First-principles data

olivine-type Tm₂ZnS₄(001), terminated by Zn over a half-occupied layer of S, S and 4 Tm, from the bulk band edges by r²SCAN (remark: 4f levels left out) -> ionisation energy 6.33 eV
bixbyite In2O3 in Ia-3, N on O's site next to interstitial H by HSE06 (remark: N_O–H_i(+4) may not be converged) -> metastable transition level ε(5+/4+) measured from the VBM 0.28 eV, metastable transition level ε(5+/4+) measured down from the CBM 2.32 eV
BaIr₄Sn₆ in I4̄2m, neutral point defect V_Ba, Ba-rich growth conditions by r²SCAN -> unrelaxed defect formation energy 3.05 eV, variation of the total magnetic moment 0.0 μB
cubic perovskite ScRh₃B(110), terminated by a half-occupied layer of Rh over ScRhB by r²SCAN -> vertical relaxation of surface rhodium (negative towards the centre of the slab) -0.19 Å
SbS₂(110) in C2/m, terminated by Sb over SbS by r²SCAN+rVV10 -> vertical relaxation of surface antimony (negative towards the centre of the slab) -0.32 Å
cubic diamond (carbon), (O_C–Cᵢ) defect complex by HSE06 -> net spin magnetic moment ms at defect charge 0 0 μB
Ba₂Sn₃O₈ in C2/m, point defect K_Ba by r²SCAN with HSE06 band edges -> number of unpaired spins in charge state +1 0.00, number of unpaired spins in charge state 0 1, number of unpaired spins in charge state -1 0.00
wolframite-type MgWO4 in P2/c, interstitial O by r²SCAN with HSE06 band edges -> PL band width W(300 K) for hole capture by the -2 state 0.72 eV
BN (boron nitride), diffusion of interstitial magnesium, hexagonal, charge state +2 by CCSD(T) embedded in RPA+ (remark: this method missed its lab check) -> diffusion barrier in the (0 0 1) plane 0.81 eV
Ba₃In₂O₆ in I4/mmm, point defect Hᵢ by DD-RSH-CAM -> transition level ε(1+/1−) measured from the VBM 2.73 eV, transition level ε(1+/1−) measured down from the CBM 0.38 eV
cuprite cuprous oxide, (Na_Cu–Zn_Cu) defect complex by r²SCAN -> binding energy for Na_Cu⁰ + Zn_Cu¹⁺ → (Na_Cu-Zn_Cu)¹⁺ (positive means attraction) 0.13 eV, binding energy for Na_Cu⁰ + Zn_Cu⁰ → (Na_Cu-Zn_Cu)⁰ (positive means attraction) 0.24 eV, binding energy for Na_Cu⁰ + Zn_Cu¹⁻ → (Na_Cu-Zn_Cu)¹⁻ (positive means attraction) 0.35 eV
Gd₃Co₂Ge₄(010) in C2/m, terminated by Gd₃Co₂Ge₄ over Gd₃Co₂Ge₄ by r²SCAN -> work function Φ 3.82 eV
SrMg₃SiN₄ in I4₁/a, point defect V_N, 16f (0.05, 0.08, 0.2) by r²SCAN with HSE06 band edges (remark: further charges may be stable) -> transition level ε(3+/2+) measured from the VBM 0.49 eV, transition level ε(3+/2+) measured down from the CBM 3.27 eV, transition level ε(2+/1+) measured from the VBM 1.07 eV, transition level ε(2+/1+) measured down from the CBM 2.70 eV, transition level ε(1+/0) measured from the VBM 3.41 eV, transition level ε(1+/0) measured down from the CBM 0.35 eV
Ca₃Si₈P₁₄(010) in P2₁/c, terminated by 3 P over 3 Si by r²SCAN -> work function Φ 5.22 eV
MgZn7O8 in Cm, N on O's site, site 2a at 0.28 0 0.67 by r²SCAN with HSE06 band edges -> number of unpaired spins in charge state +1 2, number of unpaired spins in charge state 0 1, number of unpaired spins in charge state -1 0.00
CsLiCN2 in P2/c, Li vacancy by r²SCAN with HSE06 band edges (remark: further charges may be stable) -> transition level ε(0/1−) measured from the VBM 0.87 eV, transition level ε(0/1−) measured down from the CBM 3.14 eV
TaW₇(101) in P4/mmm, terminated by a half-occupied layer of TaW over 2 W by r²SCAN -> specific surface energy 3.93 J m-2
In2SiS3 in P-1, (100) surface, ending in In over S, from the bulk band edges by r²SCAN+rVV10 -> CBM depth below vacuum 3.46 eV
HgZn₃S₄(110) in Pmn2₁, terminated by HgS over ZnS by r²SCAN -> tensile surface stress τ averaged over in-plane directions 0.0 N/m
RbHSO4 in Pc, interstitial Li by r²SCAN with HSE06 band edges (remark: further charges may be stable) -> ZPL energy for hole capture by the 0 charge state 4.37 eV, Franck–Condon relaxation energy on hole trapping by the 0 charge state 3.96 eV, mean energy of the phonons coupled to hole capture by a centre of charge 0 57 meV, classical activation energy for non-radiative capture of a hole by the defect with charge 0 0.01 eV
HfVGe in P4/nmm, (101) surface, ending in V over 2 Ge by r²SCAN -> work function Φ 4.01 eV
Cs₃CdCl₅(110) in I4/mcm, terminated by a half-occupied layer of Cs₂Cl₂ over CsCl₂ by r²SCAN+rVV10 -> vertical relaxation of surface cesium (negative towards the centre of the slab) -0.22 Å, vertical relaxation of surface chlorine (negative towards the centre of the slab) 0.09 Å
Sr₂Fe₃O₃Se₂(010) in Pbam, terminated by Se over Sr by r²SCAN -> specific surface energy 0.74 J m-2
Ba₈ZrTi₇O₂₄(100) in I4mm, terminated by Ba₈O₈ over ZrTi₇O₁₆, from the bulk band edges by r²SCAN -> CBM depth below vacuum 0.81 eV
Zr2O(AsO4)2 in C2/m, (20-1) surface, ending in O over O and As, from the bulk band edges by r²SCAN -> ionisation energy 8.37 eV
BaAu5 in P6/mmm, neutral Ba vacancy, Ba-rich by r²SCAN -> defect formation energy 3.20 eV
Cs₃Tb₂DyS₆ in C2/m, point defect F_S, 4i Wyckoff site with reduced coordinates (0.23, 0, 0.68) by HSE06 (remark: 4f levels left out) -> transition level ε(1+/0) measured from the VBM 2.95 eV, transition level ε(1+/0) measured down from the CBM 0.05 eV
AlB2-type YB2 in P6/mmm, dilute O solute on B's site by r²SCAN (remark: with a chemical potential of -0.94 eV for the replaced atom) -> solution energy E_sol (elemental solute reference) -2.90 eV
La₂Pd₄P₃(114) in I4̄m2, terminated by Pd over P by r²SCAN -> vertical relaxation of surface palladium (negative towards the centre of the slab) -0.28 Å
C₉H₅N₃ in P2₁/c, point defect Si_N, 4e site (0.38, 0.04, 0.66), in equilibrium with the decomposition products of the host by r²SCAN+rVV10 with HSE06 band edges -> E_form at the VBM (q = +2) 4.36 eV, E_form at the VBM (q = +1) 3.79 eV, E_form at the VBM (q = 0) 4.56 eV, E_form at the VBM (q = -1) 7.76 eV
MgPt5As in P4/mmm, (101) surface, ending in half a plane of Pt over Pt and Pt by r²SCAN -> specific surface energy 1.83 J m-2
Zn₂Ge₂AsP₃ in C2, point defect Li_Zn by DD-RSH-CAM -> transition level ε(0/1−) measured from the VBM 0.02 eV, transition level ε(0/1−) measured down from the CBM 1.77 eV